Compound & Case & Method & Remark & E_def,surf [eV] & Adsorbate distortion energy [eV] & E_int between the deformed adsorbate and surface [eV] & Nonlocal dispersion contribution to the adsorption energy [eV] & ΔZPVE upon adsorption [eV] & Highest harmonic vibrational frequency of the adsorbate [cm^-1] \\
\hline
COF₂ on hydroxylated α-cristobalite SiO₂(101) with 4.9 Q3 silanols per nm² & intact molecule, surface coverage 0.61 nm^-2 & r2SCAN+rVV10 & at best metastable, as a reacted form is lower in r2SCAN+rVV10 & 0.16 & 0.03 & -0.66 & -0.13 & 0.03 & 1894 \\